orthorhombic Ga<sub>2</sub>MgO<sub>4</sub> (Imma, #74), H<sub>i</sub> | derived from HSE06, and from the study of a defect (r2SCAN, against HSE06's band edges) | H⁺ formation energy at the hydrogen donor level: 2.12 eV
tetragonal AgSrSF (P4/nmm, #129) | r2SCAN+rVV10 | ρ<sub>calc</sub>: 5.53 g cm⁻³ | energy relative to the most stable decomposition products: -28 meV atom⁻¹ | E<sub>coh</sub>: 4.57 eV/atom
Sn2TeSe (Pmc21) | DFT-HSE06 | computed direct band gap: 1.12 eV
(20-21) Al3C3Pr surface (P-6m2) | DFT-r2SCAN (remark: may be polar) | surface energy: 1.77 J m⁻²